First-principles data

r2SCAN+rVV10 with the gap of HSE06, with independent particles gives Fe2RuTe3Se3 (space group Pmn21, orthorhombic) (gap: HSE06, wavelength: 365, period: 100, width: 27, height: 150) a real part of the film's complex refractive index at 365 nm of 4.01 and an imaginary part of the film's refractive index at 365 nm of 2.50.
r2SCAN with the gap of G0W0@r2SCAN, with independent particles gives lithium silver antimonide (Li2AgSb) (space group F-43m, cubic) (gap: G0W0, wavelength: 365, period: 100, width: 30, height: 150) a real part of the film's complex refractive index at 365 nm of 4.18 and an imaginary part of the film's refractive index at 365 nm of 2.41.
PBEsol, with independent particles gives TiWRe2 (space group R-3m) (gap: HSE06, wavelength: 365, period: 100, width: 30, height: 150) a real part of the film's complex refractive index at 365 nm of 3.96 and an imaginary part of the film's refractive index at 365 nm of 3.41.
r2SCAN, with independent particles predicts that lutetium iridium boride (LuIr3B) (space group Pm-3m, cubic) (gap: HSE06, wavelength: 365, period: 100, width: 30, height: 150) has a real part of the film's complex refractive index at 365 nm of 2.91 and an imaginary part of the film's refractive index at 365 nm of 2.66.